[transition-state theory on optB88-vdW//r2SCAN+rVV10] amorphous Si3N4 with surface densities of 4.3 NH2 and 4.3 NH per nm², reaction [C2H2N3]* + Ru(EtCp)2 → EtCp* + [C2H2N3]Ru(EtCp) (Ru(EtCp)2 = bis(ethylcyclopentadienyl)ruthenium) at a full inhibitor layer of 1,2,4-triazole (bound by triazole + NH2* → C2H2N3* + NH3; 3.4 per nm²), less one molecule per cell,, 10 Pa gas pressure, 1.16 nm² cell (remark: not checked against measurements; from a constrained structure, not a true saddle; its edge-sharing tetrahedra may be unusually reactive; one patch of a glass that a learned potential made; the slab has a lower form; with estimated vibrations): log k (base 10, k in s⁻¹) for the surface reaction from the adsorbed state at 250 °C = -38.5
[transition-state theory on optB88-vdW//r2SCAN+rVV10] amorphous HfO2 with 6.7 OH per nm², reaction O-H* + HfCpCl3 → O-Hf(C5H5)Cl2* + HCl (HfCpCl3 = trichloro(cyclopentadienyl)hafnium) at a full inhibitor layer of (dimethylamino)trimethylsilane (bound by SiMe3(NMe2) + H* → SiC3H9* + C2H7N; 2.5 per nm²), 1.19 nm² cell, gas at 10 Pa (remark: not checked against measurements; from a constrained structure, not a true saddle; one patch of a glass that a learned potential made; with estimated vibrations): log k (base 10, k in s⁻¹) for the surface reaction from the adsorbed state at 250 °C = -2.9